First-principles data

compound; symmetry; system; functional; remark; mean density of states in a window of roughly ±0.4 eV centred on E_F [states/eV per atom]
RuN2; Pnnm; -; r2SCAN meta-GGA; -; 0.437
Nb2IrSi2; C2/m; neutral Ir vacancy, 30-atom cell; r2SCAN meta-GGA; -; 0.459
NbV5Ni2; P-4m2; -; optB88-vdW; -; 1.341
HfZr3NbN5; I4mm; Hf_Zr× center (site 3 of 3), 50-atom supercell; r2SCAN+SOC; doubtful: the cells may differ in a second way, such as a distortion that only some of them made, so their differences needn't come from the stated change; 0.289
CaPdAs2; P21/m; P_As center (4-fold site), 1 of 16 replaced; r2SCAN meta-GGA; -; 0.327
B27-TiB; -; O_B center, 1 of 16 replaced; HSE12s; -; 0.353
Ca3Ag3Ga; P-1; Cd_Ga center, 1 of 4 replaced; DFT (PBEsol); -; 0.572
CsCl-type PdIn; -; Rh_In center, doped with 25% rhodium; r2SCAN meta-GGA; -; 0.616
CrWB8; Pmmm; -; OFR2; -; 0.130
Nb3S4; P63/m; Br_S center (6-fold site), doped with 6.25% bromine; r2SCAN meta-GGA; -; 0.398
Cu3Zn; I4/mmm; Li substituting for Zn, 1 in 9; HSEsol; -; 0.223
SrCa2Au; P4/mmm; neutral Sr vacancy, 32-atom cell; r2SCAN+SOC; -; 0.875
Ti4Ni4GeSi3; Pm; Sc_Ti center (next to 1 Ge, 6 Ni and 4 Si), doped with 12.5% scandium; DFT-LDA; -; 0.567
Mn5Si3-type Zr5Si3; P63/mcm; -; r2SCAN meta-GGA; -; 0.477
Au2AgAl; P4/mmm; Ag_Au× center, 32-atom supercell; r2SCAN+SOC; -; 0.269
ScZnSn; Pnma; Zn_Sn× center, 24-atom supercell; HSE06 hybrid DFT; -; 0.421